NpAg2LiS4 (P2/m, no. 10) by r²SCAN → mean Li Bader volume 3.7 Å³, mean Ag Bader volume 18.0 Å³, mean Np Bader volume 18.2 Å³, mean S Bader volume 24.8 Å³
Eu2Te4O11 (C2/c, no. 15), Mössbauer signal from 151Eu nuclei by r²SCAN → δ(Eu) relative to EuF3 1.2 mm/s
BiY4Te2Se (P2/m, no. 10) by r²SCAN+rVV10 → interband part of Im ε(ω) at a photon energy of 0.5 eV 31, interband part of Im ε(ω) at a photon energy of 0.75 eV 16, interband part of Im ε(ω) at a photon energy of 1 eV 19, interband part of Im ε(ω) at a photon energy of 1.25 eV 11, interband part of Im ε(ω) at a photon energy of 1.5 eV 6.9, interband part of Im ε(ω) at a photon energy of 2 eV 5.4
ZrMgLi2O4 (I-4m2, no. 119) by r²SCAN → ΔE_hull 15 meV per atom, atomization energy per atom 5.69 eV atom⁻¹, ρ_calc 4.05 g/cm³
BaSrNi2 (Amm2) by r²SCAN → net magnetization 0.00 μB/atom
CrCuSrTe3 (Cmcm, no. 63) by r²SCAN+rVV10 → elastic constant C11 99.8 GPa, elastic constant C12 42.0 GPa, elastic constant C13 21.4 GPa, elastic constant C22 63.3 GPa, elastic constant C23 27.7 GPa, elastic constant C33 90.0 GPa
Sn3Pt4YSr2 (P-4m2, no. 115) by r²SCAN → interband part of Im ε(ω) at a photon energy of 0.5 eV 71, interband part of Im ε(ω) at a photon energy of 0.75 eV 49, interband part of Im ε(ω) at a photon energy of 1 eV 30, interband part of Im ε(ω) at a photon energy of 1.25 eV 21, interband part of Im ε(ω) at a photon energy of 1.5 eV 19, interband part of Im ε(ω) at a photon energy of 2 eV 11
Mg2SrSi (P4/nmm, no. 129) by r²SCAN (remark: elastically unstable) → ρ_calc 2.62 g/cm³